Computed values

Tetraisopropoxohafnium adsorbed on a full inhibitor layer of (dimethylamino)trimethylsilane (bound by SiMe3(NMe2) + H* → SiC3H9* + C2H7N; 2.8 per nm²) on non-crystalline SiO₂ with 4.1 surface OH groups per square nanometer (1.45 nm² cell) was studied in transition-state theory on optB88-vdW//r2SCAN+rVV10 (remark: not checked against measurements; one patch of a glass that a learned potential made; the slab has a lower form; with estimated vibrations), where its Arrhenius activation energy of molecular desorption (250 °C) equals 1.07 eV, its log10 of the rate constant of molecular desorption in s⁻¹ (150 °C) equals 7.1, its log10 of the rate constant of molecular desorption in s⁻¹ (250 °C) equals 9.6 and its log10 of the rate constant of molecular desorption in s⁻¹ (350 °C) equals 11.2.
Within transition-state theory on r2SCAN+rVV10, (cyclopentadienyl)tris(dimethylamido)hafnium adsorbed on a full inhibitor layer of isopropanol (bound by iPrOH → C3H7O* + ½ H2; 3.8 per nm²), less one molecule per cell, on clean Ru(0001) surface (1.57 nm² cell) (remark: not checked against measurements; with estimated vibrations) is found to have a Arrhenius activation energy of molecular desorption (250 °C) of 1.57 eV, a log10 of the prefactor of molecular desorption in s⁻¹ (250 °C) of 23.9, a log10 of the rate constant of molecular desorption in s⁻¹ (150 °C) of 5.1, a log10 of the rate constant of molecular desorption in s⁻¹ (250 °C) of 8.7 and a log10 of the rate constant of molecular desorption in s⁻¹ (350 °C) of 11.1.